Q: What does rev-vdW-DF2 give for HCOO on PF3-precovered Rh(111) (3.0 PF3/nm²) (slab cell with a surface area of 1.01 nm²)?
A: The d_min(O–Rh), adsorbate O to surface Rh is 2.09 Å, the d(O–C) in the adsorbate is 1.27 Å and the d(C–H) in the adsorbate is 1.11 Å.